Computed values

Formula, System, Theory, Remark, Result
silyl-transfer reaction SiH2I2 + Si2Cl6 → SiH2ISiCl3 + SiCl3I in the gas phase, -, ωB97M-V//ωB97X-D3(BJ), not checked against measurements, ΔrH(298 K) 2.1 kJ/mol; Gibbs free energy of reaction at 100 °C and 1 bar -3.2 kJ/mol; Gibbs free energy of reaction at 200 °C and 1 bar -5.0 kJ/mol; Gibbs free energy of reaction at 300 °C and 1 bar -6.9 kJ/mol; Gibbs free energy of reaction at 400 °C and 1 bar -8.8 kJ/mol
homogeneous gas reaction in which TaH(CH3)2Cl2 and AlH3 swap ligands to yield TaH2(CH3)Cl2 and AlH2(CH3), -, ωB97M-V//ωB97X-D3(BJ), not checked against measurements, ΔrH(298 K) 3.7 kJ/mol; Gibbs free energy of reaction at 100 °C and 1 bar -5.6 kJ/mol; Gibbs free energy of reaction at 200 °C and 1 bar -7.7 kJ/mol; Gibbs free energy of reaction at 300 °C and 1 bar -9.8 kJ/mol; Gibbs free energy of reaction at 400 °C and 1 bar -11.8 kJ/mol
the gas-phase abstraction MoH2(EtCp)2 + OH → MoH(EtCp)2 + H2O, -, PW6B95-D3(BJ)//ωB97X-D3(BJ), the same calculation in ωB97M-V missed its lab check on transition metals' reaction enthalpies, ΔrH(298 K) -208.5 kJ/mol
formation of RuH(CH2CHCHCH2)(CH3)(CO)2 from Ru(CH2CHCHCH2)(CO)2 and CH4 by gas-phase oxidative addition, -, r2SCAN-D4//ωB97X-D3(BJ), "the same calculation in ωB97M-V missed its lab check on transition metals' reaction enthalpies; a species has a lower, rearranged form; the path may end in a higher isomer of the product", ΔrH(298 K) 33.0 kJ/mol
the gas-phase protolysis Ir(CH2CHCHCH2)Cp + HCl → Ir(CH2CHCHCH2)Cl + CpH, -, CCSD(T)//ωB97X-D3(BJ), the same calculation in ωB97M-V missed its lab check on transition metals' reaction enthalpies, ΔrH(298 K) 118.4 kJ/mol
the gas-phase protolysis Ti(NH2)2I2 + NH3 → Ti(NH2)3I + HI, -, CCSD(T)//ωB97X-D3(BJ), the same calculation in ωB97M-V missed its lab check on transition metals' reaction enthalpies, ΔrH(298 K) 69.5 kJ/mol
vapor-phase protolysis WO2Cl2 + (CH3)3CNH2 -> WO2((CH3)3CNH)Cl + HCl, -, CCSD(T)//ωB97X-D3(BJ), the same calculation in ωB97M-V missed its lab check on transition metals' reaction enthalpies, ΔrH(298 K) 4.9 kJ/mol
bimolecular gas-phase addition [Nb((CH3)3CN)(N(CH3)2)3] + Si2H6 → [Nb(SiH3NC(CH3)3)(N(CH3)2)3(SiH3)], -, ωB97M-V//ωB97X-D3(BJ), not checked against measurements, ΔrH(298 K) -12.1 kJ/mol; Gibbs free energy of reaction at 100 °C and 1 bar 62.0 kJ/mol; Gibbs free energy of reaction at 200 °C and 1 bar 81.2 kJ/mol; Gibbs free energy of reaction at 300 °C and 1 bar 100.1 kJ/mol; Gibbs free energy of reaction at 400 °C and 1 bar 118.6 kJ/mol
homogeneous gas-phase protolytic reaction between In(CH3)2(NH2) and NH3 producing In(CH3)(NH2)2 and CH4, -, CCSD(T)//ωB97X-D3(BJ), -, ΔrH(298 K) -32.8 kJ/mol
gas-phase reaction Mo(N(CH3)2)4 + Si(NH2)4 → Mo(N(CH3)2)3(NH2) + Si(NH2)3(N(CH3)2), second reactant: a molecular model of an amino group; surface modeled: silicon nitride, ωB97M-V//ωB97X-D3(BJ), not checked against measurements, ΔrH(298 K) 21.0 kJ/mol; Gibbs free energy of reaction at 100 °C and 1 bar 11.2 kJ/mol; Gibbs free energy of reaction at 200 °C and 1 bar 8.5 kJ/mol; Gibbs free energy of reaction at 300 °C and 1 bar 5.8 kJ/mol; Gibbs free energy of reaction at 400 °C and 1 bar 3.1 kJ/mol
gas-phase abstraction pathway from Al(C2H5)3 + CF3 to Al(C2H4)(C2H5)2 + CHF3, -, PBE0-D3(BJ)//ωB97X-D3(BJ), -, ΔrH(298 K) -81.1 kJ/mol
the gas-phase protolysis ZrCl4 + (CH3)3CNH2 → Zr((CH3)3CNH)Cl3 + HCl, -, PBE0-D3(BJ)//ωB97X-D3(BJ), the same calculation in ωB97M-V missed its lab check on transition metals' reaction enthalpies, ΔrH(298 K) 59.5 kJ/mol
gas-phase ligand exchange Mo((CH3)3CN)2(N(CH3)2)2 + AlH(CH3)2 → MoH((CH3)3CN)2(N(CH3)2) + Al(N(CH3)2)(CH3)2, -, r2SCAN-D4//ωB97X-D3(BJ), not checked against measurements, ΔrH(298 K) -36.8 kJ/mol
homogeneous gas reaction in which TaH(CH3)3Cl and AlH3 swap ligands to yield TaH2(CH3)3 and AlH2Cl, -, CCSD(T)//ωB97X-D3(BJ), not checked against measurements, ΔrH(298 K) 20.0 kJ/mol
homogeneous gas-phase protolytic reaction between Al(CH3O)Cl2 and CH3OH producing Al(CH3O)2Cl and HCl, -, PW6B95-D3(BJ)//ωB97X-D3(BJ), -, ΔrH(298 K) 20.9 kJ/mol
the gas-phase silylation NbBr5 + SiH2Cl2 → Nb(SiHCl2)Br4 + HBr, -, PW6B95-D3(BJ)//ωB97X-D3(BJ), not checked against measurements; an atom bridges the metal and another atom in the product, ΔrH(298 K) 78.5 kJ/mol
homogeneous gas reaction in which WH2(O)Cl2 and AlH3 swap ligands to yield WH3(O)Cl and AlH2Cl, -, r2SCAN-D4//ωB97X-D3(BJ), not checked against measurements, ΔrH(298 K) -55.7 kJ/mol
homogeneous gas-phase protolytic reaction between Ga(CH3)3 and CH3SH producing Ga(CH3S)(CH3)2 and CH4, -, r2SCAN-D4//ωB97X-D3(BJ), -, ΔrH(298 K) -115.9 kJ/mol
formation of RuH3(SiH3)(PF3)3 from RuH2(PF3)3 and SiH4 by gas-phase oxidative addition, -, PBE0-D3(BJ)//ωB97X-D3(BJ), the same calculation in ωB97M-V missed its lab check on transition metals' reaction enthalpies; an atom bridges the metal and another atom in the product; the path may end in a higher isomer of the product, ΔrH(298 K) -115.2 kJ/mol
homogeneous gas-phase protolytic reaction between RhF6 and H2O2 producing Rh(OOH)F5 and HF, -, PW6B95-D3(BJ)//ωB97X-D3(BJ), "the same calculation in ωB97M-V missed its lab check on transition metals' reaction enthalpies; spin-contaminated; a ground state's spin is unsure; a species has a lower, rearranged form", ΔrH(298 K) -158.8 kJ/mol
homogeneous gas reaction in which WOF4 and Al(C2H5)3 swap ligands to yield WO(C2H5)F3 and Al(C2H5)2F, -, ωB97M-V//ωB97X-D3(BJ), not checked against measurements, ΔrH(298 K) -77.5 kJ/mol; Gibbs free energy of reaction at 100 °C and 1 bar -84.1 kJ/mol; Gibbs free energy of reaction at 200 °C and 1 bar -86.1 kJ/mol; Gibbs free energy of reaction at 300 °C and 1 bar -88.1 kJ/mol; Gibbs free energy of reaction at 400 °C and 1 bar -90.1 kJ/mol
gas-phase ligand exchange Ni(CH2CHCH2)Cp + Ga(CH3)3 → Ni(CH3)Cp + Ga(CH2CHCH2)(CH3)2, -, CCSD(T)//ωB97X-D3(BJ), not checked against measurements; a large T1 diagnostic, ΔrH(298 K) 168.4 kJ/mol
gas-phase reaction of Al(N(CH3)2)3 with atomic bromine to form Al(CH3NCH2)(N(CH3)2)2 and HBr, -, PW6B95-D3(BJ)//ωB97X-D3(BJ), -, ΔrH(298 K) 9.9 kJ/mol
homogeneous gas reaction in which SnH3(CH3) and AlH3 swap ligands to yield SnH4 and AlH2(CH3), -, CCSD(T)//ωB97X-D3(BJ), not checked against measurements, ΔrH(298 K) -16.3 kJ/mol